Calculated properties

Within r2SCAN, the thallium cadmium indium fluoride TlCd2InF8 [P2/m, No. 10] is found to have a nearest neighbours (In–F) of 2.07 Å, a nearest neighbours (Cd–F) of 2.21 Å and a nearest neighbours (Tl–F) of 2.55 Å.